{"compound": "cubic ZnS", "system": "Sc_Zn, using elemental reference phases for the atomic chemical potentials", "method": "rev-vdW-DF2 with HSE06 band edges", "remark": "not checked against measurements", "formation energy with Fermi level in mid gap [eV]": -1.65, "most stable charge with Fermi level in mid gap [e]": 1}
{"compound": "the gas-phase oxidative addition Ru(C2H5)Cp(CO) + PH3 → RuH(C2H5)(PH2)Cp(CO)", "method": "r2SCAN-D4//ωB97X-D3(BJ)", "remark": "the same calculation in ωB97M-V missed its lab check on activation energies", "activation enthalpy at 298 K (from separated reactants, singlet path) [kJ/mol]": -5.9}
{"compound": "beta-Si3N4", "space_group": "P63/m", "system": "Tc on Si's site, net spin 1 μB at charge -2 and 0 μB at charge -3, in a metastable form at charge -2", "method": "hybrid DFT (HSE06)", "remark": "one charge is never the lowest (negative U); such barriers missed their lab check, and real ones can be far lower", "classical capture barrier from the configuration-coordinate curves (electron capture at charge -2) [eV]": 0.96, "Marcus capture barrier (electron capture at charge -2) [eV]": 0.87, "Marcus capture barrier (hole capture at charge -3) [eV]": 2.25}
{"compound": "MoCl5 adsorbed on hydroxylated bixbyite In2O3(111), with 3.4 bridging OH per nm²", "system": "coverage 0.56 per nm², reacted: split into MoOCl4 (with O from the surface, on In and O) and Cl (on In), 1 Mo-Cl bond opened", "method": "HSE06-D3//r2SCAN+rVV10", "remark": "not checked against measurements; other products may be lower", "reactive adsorption energy from the gas (negative if exothermic) [eV]": -4.63}
{"compound": "pristine MgO (100) facet", "system": "surface Mg atom (bonded to 4 O, and to 2 F of the adsorbate; level with the adsorbate-free surface's top heavy atom) beside the adsorbed product of the step WF6 → WF5* + F*, surface concentration Γ = 0.71 nm⁻²", "method": "PBEsol ΔSCF on r2SCAN+rVV10 geometries", "remark": "its lab check passed, but had no case like this; the product may have lower forms", "core-level Mg 2p3/2 binding-energy shift (relative to the substrate's own line) [eV]": 0.64}
{"compound": "4H-SiC", "space_group": "P6₃mc", "system": "F_C–C_Si pair, hk pair with h on the Si sublattice and k on the C sublattice, net magnetic moment 0 μB when the charge is +1 and 1 μB when it is 0", "method": "DFT (r2SCAN)", "remark": "may be a broken-symmetry spin state; such values missed their lab check", "relaxation energy (charge +1, from the geometry of charge 0) [eV]": 0.64, "relaxation energy (charge 0, from the geometry of charge +1) [eV]": 0.69}
{"compound": "step Ti(CH₃)Cl₃* + SiCl₃* → Ti(CH₃)Cl₂* + SiCl₄* on the Si/Ti-terminated (131) facet of C54-TiSi₂ (axes a < b < c)", "method": "rev-vdW-DF2", "remark": "this method missed its lab check; the saddle has no imaginary mode on a rigid slab; the top lies below the separated reactants or products", "activation barrier from the separately adsorbed reactants [eV]": 1.62}
{"compound": "H at an interstitial site in amorphous In-Sn-Zn oxide (In:Sn:Zn = 1:1:1 at. ratio)", "method": "DFT (r2SCAN)", "remark": "a learned potential made the glass; the activation energy is too high, to judge by measurements on In-Ga-Zn oxides", "standard deviation over samples of the long-range migration barrier from the deepest site (charge +1) [eV]": 0.19}